First-principles data

Compound	Case	Functional	d(Si–Ge) for the bond to the leaving group [Å]	Imaginary frequency magnitude [1/cm]	Incipient Si–O bond length [Å]	Angle between the forming bond and the leaving-group bond [°]
first saddle point along the reaction coordinate for Si–Ge cleavage by OH⁻ in water (SiGe modeled as a Si(GeH3)(OH)2-GeH3 cluster)	2 further explicit waters, etchant at 1 mol/L, associative path; at this point: Si-O forms	B3LYP-D4/C-PCM	2.384	68	2.564	76